Simulation summary

O2 as a molecular interstitial in a low-density model of amorphous InGaZnO4 at 5.24 g/cm³, void-adjacent site where it sits as triplet O2 in charge state 0, neither O bonded to a metal / r²SCAN (remark: a learned potential made the glass; not checked against measurements, and a related check on crystals missed; one site in one model) / transition level below conduction band (0/-2): -0.02 eV / transition level below conduction band (0/-1): -0.08 eV / transition level below conduction band (-1/-2): 0.04 eV
wurtzite GaN alloyed with La at 33.3% of the cation sites, (0001) epitaxial film, -2% biaxial strain, alloy modeled by one Ga32La16N48 SQS / r2SCAN+rVV10 / volume per cation site: 27.53 Å³ / c/a ratio: 1.672 / mean internal parameter u: 0.3719 / mean in-plane stress (positive if tensile): -4.0 GPa